DFT results

Hf on Al's site next to Zr on Al's site in wurtzite AlN in P63mc (charge -1, spin 1/2, about Cs symmetry, nucleus: N with 3 Al at 1.87 to 1.88 Å, 1 Hf at 2.14 Å and 1 Zr at 2.67 Å, 2.67 Å from the atom with the most spin) was studied in DD-PBE0 on HSE06 geometries, where its a<sub>iso</sub>(¹⁴N) equals 0.83 MHz, its dipolar hyperfine coupling T of ¹⁴N (A∥ = A<sub>iso</sub> + 2T) equals 1.64 MHz, its ¹⁴N quadrupole coupling constant e²qQ/h equals -1.06 MHz and its Voronoi atomic spin population ρ equals 0.053 electrons.